compound & symmetry & case & theory & remark & result \\
\hline
triclinic MgCd3ZnS3Se2 & P1 & P1 order with 47% unlike pairs & HISS & doubtful: it includes the strain energy of another functional's geometry & ΔE relative to the Cm ordered structure (37% unlike pairs) -11.14 meV atom⁻¹ \\
trigonal ScInPbI6 & P312 & - & WC & without LO-TO splitting & highest phonon wavenumber at q = 0 (without LO–TO splitting) 202 cm-1 \\
cubic He & Fm-3m & - & HISS & - & calculated direct band gap 22.21 eV \\
rhombohedral SrMg2Sb2O8 & R-3 & +2.25% biaxial strain in the (0001) plane & hybrid DFT (HSE06) & - & electron band mass 0.38 m₀ \\
tetragonal BaAl2SnO6 & P4/mmm & - & SevenNet-0 (machine-learned potential) & - & E_form -2.3 eV/atom \\
RbIBr2 & R-3m & -1.2% uniaxial strain along [0001] & hybrid DFT (HSE06) & - & calculated direct band gap 3.323 eV; E_strained − E_unstrained 0.211 meV atom⁻¹; axial stress under uniaxial loading (tensile positive) -0.091 GPa \\
COTe & R3m & at 0.5 GPa & optB88-vdW & - & harmonic mean of the directional hole effective masses 1.346 m₀ \\
monoclinic Ca2HgO2I2 & C2/m & - & DFT (PBEsol) & - & E_form -1.9 eV/atom \\